compound, symmetry, case, functional, remark, result
In2BiSbTe6, -, "neutral In on the Te site (site 4 of 6) in a sheet, 20 atoms per supercell, pure elements as reference", LDA, doubtful: it includes the strain energy of another functional's geometry, ΔEf 1.6 eV
Ta2Ge, Pnma, "(100) facet, thickness t = 13.6 Å", HSEsol, -, density of states within about 0.2 eV of the Fermi energy 0.357 states/eV per atom
ordered Cu2SiSe2.5S0.5, Cm, -, GGA-PBEsol, -, V/N 20 Å³/atom
Rh4Ru, C2/m, "neutral O interstitial defect, 30-site supercell", GGA-PBEsol, -, density of states within about 0.4 eV of the Fermi energy 1.151 states/eV per atom
Rb2ZrCl4Br2, I4/m, "(101) surface, 17.9 Å film", r²SCAN, -, E_vac − E_CBM 3.3 eV
ordered In0.8Ga0.2Te0.6Se0.4, R3m, -, PET-MAD-S 1.6 (machine-learned potential), -, E_form -0.4 eV/atom
ordered AgAlS0.5Se1.5, C2, "(100) facet, thickness t = 10.8 Å", rVV10, -, E_vac − E_CBM 4.7 eV
InLa3O6, Cmc2_1, "Pb-for-In substitution, substitution level 1/4", vdW-DF-cx, -, theoretical max. energy gap near EF 1.541 eV; theoretical HOMO-LUMO energy gap ΔEHL 0.327 eV
IrYSi, Pnma, -, r²SCAN, -, E_form -1.2 eV/atom
AsS2, P2_1, "Ir-for-As substitution (site 3 of 4), substitution level 1/8", r2SCAN+rVV10, -, cell length a 7.032 Å; unit-cell edge length b 10.11 Å; unit-cell edge length c 7.530 Å; average nearest-neighbor distance at the 3-coordinate dopant site 2.335 Å; volume change per atom -5.796 %
PtRh2Mn3, P-3m1, -, GGA-PBEsol, -, V/N 14 Å³/atom
In4ZrSc5, P4/mmm, "neutral In on the Sc site (site 3 of 3), 40-site supercell", GGA-PBEsol, -, density of states within about 0.4 eV of the Fermi energy 0.832 states/eV per atom